Calculated properties

1T-platinum ditelluride, -2.4% biaxial strain in the (0001) plane, other dimensions held | SevenNet-0 (machine-learned potential) | wavenumber of the lowest-lying optical phonon at the Brillouin zone centre (negative if imaginary) 73.73 1/cm